DFT results

tetragonal CaZn11 (space group #141), (100) face by r²SCAN → electron work function 3.76 eV
RuP4 (space group P21/c) by r²SCAN → heat of formation -0.52 eV/atom
InAl2N3 (space group Cmc21) by r²SCAN → lattice contribution to the thermal conductivity along a at 300 K (Boltzmann transport, r2SCAN functional) 61.09 W m⁻¹ K⁻¹, κL along b at 300 K (r2SCAN, phonon BTE) 65.11 W m⁻¹ K⁻¹, κL,c(300 K) from DFT (r2SCAN) + phonon BTE 64.85 W m⁻¹ K⁻¹, phonon mean free path at 50% cumulative lattice thermal conductivity at 300 K (BTE, r2SCAN) 784.2 nm, isotopically pure average lattice thermal conductivity at 300 K (r2SCAN, BTE) 63.88 W m⁻¹ K⁻¹, 4ph scattering rate Γ_4ph normalised by the total rate for heat-carrying modes at 300 K (BTE with r2SCAN force constants) 2.8 %
monoclinic Ba4Ag2O7 (space group #14) by r2SCAN+U → G-modulus 40 GPa, Young's modulus (Y) 104 GPa
tetragonal NiTiTeO6 (space group #102), temperature: 300 by r2SCAN+U (remark: without scattering by spins) → lattice thermal conductivity along the most conductive direction at 300 K (BTE, r2SCAN+U) 15.71 W m⁻¹ K⁻¹, average lattice thermal conductivity of the isotopically pure crystal at 300 K (BTE, r2SCAN+U) 15.94 W m⁻¹ K⁻¹, r2SCAN+U phonon thermal conductivity in the a direction at 300 K from Boltzmann transport theory 15.71 W m⁻¹ K⁻¹, lattice thermal conductivity along the b axis at 300 K (BTE, r2SCAN+U) 15.71 W m⁻¹ K⁻¹, c-axis lattice thermal conductivity at 300 K from the Boltzmann transport equation with r2SCAN+U 15.54 W m⁻¹ K⁻¹
monoclinic Ag2HgSiSeS3 (space group #8) by the Bethe-Salpeter equation for an X-ray absorption spectrum (on r2SCAN's bands) → S K-edge XANES first-peak cross section (BSE) 0.21 Mb
monoclinic TlTaCl6 (space group #15) by r2SCAN+rVV10 → ρ 4.81 g/cc, energy relative to competing phases -54 meV atom⁻¹, atomisation energy per atom 3.89 eV/atom
orthorhombic ordered TiGe1.5Si0.5 (space group #20) by r²SCAN → heat of formation -0.41 eV/atom